## Pt4RhNb (Cmmm, No. 65)
r2SCAN results
mean Bader basin volume (Nb): 11.3 Å³
mean Bader basin volume (Rh): 14.2 Å³
mean Bader basin volume (Pt): 16.5 Å³

## AmNp2O6 (P-3m1, No. 164)
r2SCAN+U results
mean Bader basin volume (Np): 15.4 Å³
mean Bader basin volume (Am): 15.4 Å³
mean Bader basin volume (O): 12.2 Å³

## AlInYLa (F-43m, No. 216)
r2SCAN results
mean Bader basin volume (La): 25.1 Å³
mean Bader basin volume (Y): 18.9 Å³
mean Bader basin volume (In): 33.5 Å³
mean Bader basin volume (Al): 31.4 Å³

## GaRhY (Pnma, No. 62)
r2SCAN results
mean Bader basin volume (Y): 15.1 Å³
mean Bader basin volume (Rh): 24.1 Å³
mean Bader basin volume (Ga): 17.2 Å³

## C6H6CuIN2O (P21/c)
r2SCAN+rVV10 results
mean Bader basin volume (Cu): 14.1 Å³
mean Bader basin volume (C): 9.8 Å³
mean Bader basin volume (O): 19.2 Å³
mean Bader basin volume (N): 15.9 Å³
mean Bader basin volume (H): 5.3 Å³
mean Bader basin volume (I): 42.2 Å³

## Li8Ti4O11 (P1)
r2SCAN+U results
mean Bader basin volume (Li): 3.0 Å³
mean Bader basin volume (Ti): 9.0 Å³
mean Bader basin volume (O): 13.9 Å³

## BaSr2MgI8 (P2/m)
r2SCAN+rVV10 results
mean Bader basin volume (Ba): 29.7 Å³
mean Bader basin volume (Sr): 20.7 Å³
mean Bader basin volume (Mg): 6.8 Å³
mean Bader basin volume (I): 55.4 Å³

## NpBa2Rb3S6 (C2/m, No. 12)
r2SCAN+rVV10 results
mean Bader basin volume (Rb): 29.5 Å³
mean Bader basin volume (Ba): 27.7 Å³
mean Bader basin volume (Np): 18.5 Å³
mean Bader basin volume (S): 35.9 Å³